compound & symmetry & method & result & lab value \\
\hline
B$_8$N$_4$As$_3$P & No. 160 & GGA-PBEsol & volumetric mass density 4.381 g/cc; average nearest-neighbour interatomic distance 1.703 Å; a 5.947 Å; c lattice constant 14.79 Å; average nearest-neighbor distance around P (CN = 4) 1.902 Å; average nearest-neighbor distance around As (CN = 4) 1.959 Å & - \\
AlInGa2S6 & R3 & GGA-PBEsol & volumetric mass density 4.187 g/cc; average nearest-neighbour interatomic distance 2.412 Å; a 6.224 Å; c lattice constant 16.80 Å; average nearest-neighbor distance around In (CN = 6) 2.605 Å; average nearest-neighbor distance around Al (CN = 6) 2.413 Å & - \\
TaNbW$_2$S$_2$O$_6$ & No. 8 & r²SCAN & volumetric mass density 8.422 g/cc; average nearest-neighbour interatomic distance 2.054 Å; a 7.788 Å; length of lattice vector b 6.653 Å; c lattice constant 6.102 Å; conventional unit-cell parameter β 90.33 ° & - \\
Sc$_3$Hf$_3$FeTe$_2$ & No. 38 & GGA-PBE & volumetric mass density 8.505 g/cc & - \\
ordered Ge$_{0.5}$Si$_{0.5}$O$_2$ & No. 4 & GGA-PBE & volumetric mass density 2.946 g/cc; average nearest-neighbour interatomic distance 1.673 Å; a 5.080 Å; length of lattice vector b 5.116 Å; c lattice constant 7.144 Å; conventional unit-cell parameter β 90.28 ° & - \\
rhombohedral LaFeO3 & R-3c & GGA-PBE & volumetric mass density 6.853 g/cc; average nearest-neighbour interatomic distance 2.067 Å; a 5.535 Å; c lattice constant 13.30 Å; average nearest-neighbor distance around La (CN = 6) 2.603 Å & LaFeO3 (orthorhombic, Pnma): density 6.63 g/cm³ \\
Sc$_3$Cu$_2$Ru & No. 164 & GGA-PBE & volumetric mass density 5.890 g/cc; average nearest-neighbour interatomic distance 2.775 Å; a 4.577 Å; c lattice constant 5.640 Å; average nearest-neighbor distance around Ru (CN = 8) 2.801 Å; average nearest-neighbor distance around Cu (CN = 8) 2.813 Å & - \\
Sc$_2$InGaO$_6$ & No. 146 & GGA-PBEsol & volumetric mass density 5.404 g/cc; average nearest-neighbour interatomic distance 2.017 Å; a 5.272 Å; c lattice constant 14.19 Å; average nearest-neighbor distance around In (CN = 6) 2.199 Å; average nearest-neighbor distance around Ga (CN = 6) 2.023 Å & - \\
V$_4$MoWO$_{16}$ & No. 5 & r²SCAN & volumetric mass density 4.319 g/cc; average nearest-neighbour interatomic distance 1.734 Å; a 7.346 Å; length of lattice vector b 8.046 Å; c lattice constant 9.795 Å; conventional unit-cell parameter β 100.8 ° & - \\
MgScIn$_5$HfO$_{12}$ & No. 5 & GGA-PBE & volumetric mass density 5.555 g/cc; average nearest-neighbour interatomic distance 2.051 Å; a 11.61 Å; length of lattice vector b 9.386 Å; c lattice constant 5.952 Å; conventional unit-cell parameter β 110.8 ° & - \\
Sb$_3$AsTa$_4$O$_{16}$ & No. 3 & GGA-PBE & volumetric mass density 7.006 g/cc; average nearest-neighbour interatomic distance 1.945 Å; a 5.604 Å; length of lattice vector b 5.030 Å; c lattice constant 11.94 Å; conventional unit-cell parameter β 90.23 ° & - \\
ordered PbTe$_{0.75}$S$_{0.25}$ & No. 221 & r²SCAN & volumetric mass density 7.798 g/cc; average nearest-neighbour interatomic distance 3.211 Å; a 6.422 Å; average nearest-neighbor distance around S (CN = 6) 3.211 Å; average nearest-neighbor distance around Te (CN = 6) 3.211 Å & - \\
WMo$_2$VS$_3$O$_5$ & No. 8 & PBE+D3(BJ) & volumetric mass density 6.053 g/cc; average nearest-neighbour interatomic distance 2.093 Å; a 22.71 Å; length of lattice vector b 2.928 Å; c lattice constant 5.024 Å; conventional unit-cell parameter β 98.03 ° & - \\
HfTi3S8 & Cmmm & GGA-PBE & volumetric mass density 3.892 g/cc; average nearest-neighbour interatomic distance 2.389 Å; a 8.400 Å; length of lattice vector b 8.417 Å; c lattice constant 6.982 Å; average nearest-neighbor distance around S (CN = 3) 2.455 Å & - \\
Co3Ir & Pm-3m & GGA-PBEsol & volumetric mass density 13.70 g/cc; average nearest-neighbour interatomic distance 2.510 Å; a 3.550 Å; average nearest-neighbor distance around Ir (CN = 12) 2.510 Å; average nearest-neighbor distance around Co (CN = 12) 2.510 Å & - \\
CdIn$_2$S$_4$ & No. 227 & r²SCAN & volumetric mass density 4.793 g/cc; average nearest-neighbour interatomic distance 2.570 Å; a 10.92 Å; average nearest-neighbor distance around Cd (CN = 4) 2.547 Å & density 4.934 g/cm³ (spinel, X-ray density), a = 10.797 Å (spinel) \\
CdSc$_2$Se$_4$ & No. 111 & GGA-PBE & volumetric mass density 4.025 g/cc; average nearest-neighbour interatomic distance 2.603 Å; a 5.971 Å; c lattice constant 5.996 Å; average nearest-neighbor distance around Sc (CN = 4) 2.589 Å & - \\
Ti2ZrNbSi8 & Cm & r²SCAN & volumetric mass density 4.666 g/cc; average nearest-neighbour interatomic distance 2.513 Å; a 7.137 Å; length of lattice vector b 7.206 Å; c lattice constant 7.207 Å; conventional unit-cell parameter β 104.3 ° & - \\
tetragonal RuHfPb$_{2}$O$_{6}$ & P4/mmm, #123 & GGA-PBE & volumetric mass density 9.750 g/cc; average nearest-neighbour interatomic distance 2.182 Å; a 5.748 Å; c lattice constant 4.072 Å; average nearest-neighbor distance around Pb (CN = 12) 2.876 Å & - \\
Sb$_3$As$_4$P & No. 160 & GGA-PBEsol & volumetric mass density 6.071 g/cc; average nearest-neighbour interatomic distance 2.564 Å; a 7.928 Å; c lattice constant 10.49 Å; average nearest-neighbor distance around P (CN = 3) 2.429 Å; average nearest-neighbor distance around Sb (CN = 3) 2.742 Å & - \\
In4AlGa3P6As2 & Pm & GGA-PBE & volumetric mass density 4.402 g/cc; average nearest-neighbour interatomic distance 2.464 Å; a 7.078 Å; length of lattice vector b 4.089 Å; c lattice constant 13.65 Å; conventional unit-cell parameter β 99.98 ° & - \\
ordered Mo$_{0.5}$W$_{0.5}$Se$_3$ & No. 103 & PBE+D3(BJ) & volumetric mass density 5.676 g/cc; average nearest-neighbour interatomic distance 2.351 Å; a 6.190 Å; c lattice constant 11.51 Å; average nearest-neighbor distance around W (CN = 5) 2.416 Å; average nearest-neighbor distance around Mo (CN = 5) 2.419 Å & - \\
MgCdZn$_8$Se$_{10}$ & No. 6 & GGA-PBEsol & volumetric mass density 5.185 g/cc; average nearest-neighbour interatomic distance 2.449 Å; a 6.962 Å; length of lattice vector b 4.033 Å; c lattice constant 16.69 Å; conventional unit-cell parameter β 97.90 ° & - \\
InGaAl4N6 & R3 & GGA-PBE & volumetric mass density 4.482 g/cc; average nearest-neighbour interatomic distance 1.928 Å; a 5.569 Å; c lattice constant 15.58 Å; average nearest-neighbor distance around Ga (CN = 4) 1.962 Å; average nearest-neighbor distance around In (CN = 4) 2.136 Å & - \\